Computed values

Crystal, Case, Theory, Maximum bond angle θ(F-Ta-N) [deg]
gaseous TaF5(py), name: pentafluoro(pyridine)tantalum, ωB97X-D3(BJ), 180